First-principles data

With GGA-PBEsol, we obtain for the neutral B self-interstitial in Al1 As6 B3 Ga2 in #8 (48-atom cell) (remark: doubtful: it relaxed to a cell whose proportions differ from the given one's by over 8%) a net spin magnetization integrated over the cell of 0.667 μ_B and a largest atomic spin magnetic moment of 0.089 μ_B.